Calculated properties

Formula & Case & Theory & Remark & Result \\
\hline
V_O–S complex near the a-Al2O3/a-InGaZn4O7 interface & 0.1 angstroms inside the Al2O3 (amorphous) from interface 1 & HISS & one site in one model; a metastable level in HSE06; the defect moves or rebonds away from this site; its depth differs with its charge; the same calculation in HSE06 missed its lab check & transition level above valence band of amorphous InGaZn4O7 (+4/+3) 2.08 eV \\
V_O–N complex near the a-HfO2/a-InGaZn4O7 interface & 0.6 angstroms inside the InGaZn4O7 (amorphous) from interface 1 & hybrid DFT (HSE06) & one site in one model; the glass itself may hold the carrier; this method missed its lab check & transition level above valence band of amorphous InGaZn4O7 (+1/-1) 1.71 eV \\